DFT results

formula, space group, system, theory, remark, result
Ba3AgCr4(PO4)8, P1, -, HSE06, -, mass density 3.80 g cm⁻³; formation energy with respect to competing phases 68 meV per atom
Cs2NaGaP2, Ibam, -, G0W0 with spin-orbit coupling, -, computed energy gap 2.5 eV
ErTaSi, P4/nmm, -, PBEsol, 4f levels left out, computed energy gap 0.0 eV
Sc2MoO6(110) surface, P4_2/mnm, -, r2SCAN, -, ionization energy 7.3 eV
La2Y2O, P4/mmm, -, r2SCAN, -, formation energy -1.2 eV atom⁻¹
HfTiGe4(113) surface, Amm2, -, r2SCAN, -, surface energy σ 1.1 J/m^2
brannerite-type ThTi2O6(010) surface, -, -, r²SCAN+rVV10, -, surface energy σ 1.2 J/m^2
In3AlO6, R-3, -, "HSE06 with spin-orbit coupling where it matters, over all directions", -, electron effective mass 0.27 m0
LaCu4AsP2, P4/nmm, -, r2SCAN, -, bulk modulus B 111 GPa
BaCu2In5(101) surface, Immm, -, r2SCAN, -, surface energy σ 0.7 J/m^2
PtMo7Se16, P1, -, r²SCAN+rVV10, -, maximum local moment m_max 0.35 Bohr magnetons; saturation magnetic polarisation J_s 0.00 T; energy change from FM to the most stable non-FM ordering -13 meV per magnetic atom
MgZr3Ni8, R3m, "(11-26) surface, no spin", r2SCAN, -, surface energy σ 2.2 J/m^2